First-principles data

HSE06 predicts that neutral Cu at an interstitial site (Cuᵢ) in trigonal As₂CsKZn₂ (P3̄m1, no. 164) (24-atom cell, from the pure elements) (remark: doubtful: it includes the strain energy of another functional's geometry) has a formation energy of 1.96 eV.

LDA gives a free-standing 2D crystal of orthorhombic AsSbTe₃ (Pnma, no. 62) (3 layers) a calculated E_gap of 0.53 eV.

HSE06 predicts that Mg substituting for Mo in Mo3Al2C (P4132) (1 in 12) has a near-Fermi-level density of states (DOS, window half-width ≈ 0.4 eV) of 0.369 states/eV per atom.

r2SCAN+rVV10 predicts that a free-standing 2D crystal of orthorhombic SSn (Cmc2₁, no. 36) (3 layers) has a conduction band minimum below the vacuum level of 3.39 eV. In the lab, SSn (Pnma) shows an electron affinity of 3.65 eV (single crystal, 300 K, XPS and IPES).

LDA predicts that Pb substituting for Al in AlSb (F-43m) (1 in 27) has a calculated largest Eg near the Fermi energy of 0.244 eV and a calculated HOMO-LUMO gap of 0.000 eV. In experiments on undoped AlSb (sphalerite, F-43m), the band gap is 1.58 eV (300 K, indirect).

r2SCAN gives the (110) face of tetragonal Ni₄PdPt₃ (P4mm, no. 99) (9.5 Å film) a work function φ of 5.13 eV.

PBEsol gives tetragonal CuGaTa₄ (I422, no. 97) a near-Fermi-level density of states (DOS, window half-width ≈ 0.4 eV) of 0.709 states/eV per atom.

PBEsol predicts that a (110)-oriented slab of CaS₂Y (about 11 Å thick ({100} on the underlying cubic axes), with Cd for the outermost Ca) has an avg. NN distance rNN of 2.722 angstrom, a vertical height h between the lowest and highest atoms of 8.564 angstrom and a distance from a substituent to the closest unsubstituted atom of the slab of 2.763 angstrom.

r2SCAN predicts that the neutral Hg self-interstitial (Hgᵢ) in triclinic CdHg₆Te₇ (P1, no. 1) (28-atom cell) has a calculated HOMO-LUMO gap of 0.100 eV.

r2SCAN+rVV10 predicts that I substituting for Cl (site 2 of 3) in TcCl3 (R-3m) (1 in 18) has a lattice parameter a of 10.41 angstrom, a mean distance between the dopant and its 2 nearest neighbours of 2.789 angstrom and a volume change per atom of 1.535 %.

HSE06 gives orthorhombic As₃In₆P₂Sb (Pmm2, no. 25) a calculated largest Eg near the Fermi energy of 0.248 eV and a calculated HOMO-LUMO gap of 0.248 eV.

PBEsol gives substitutional P on the Ge site (PGe) (site 2 of 6) in monoclinic CGe₆Si₅ (Pm, no. 6) (1 in 12) a ΔE_sub of -0.22 eV.